rearranged ZrH2F2⁺ → ZrH2F + F⁺ (gas phase) by ωB97M-V//ωB97X-D3(BJ) (remark: not checked against measurements) => ΔE_diss(0 K) 15.71 eV